First-principles data

gaseous [Sc(SiH3)3]2 was studied in PBE0-D3(BJ), where its r_min(Sc–Si), centre to ligand equals 2.723 Å, its longest scandium-silicon distance from centre to ligand equals 2.824 Å, its q_IAO of the central Sc equals 0.95 e, its QTAIM charge on the central Sc equals 1.65 e and its interatomic distance between the two central atoms equals 2.905 Å.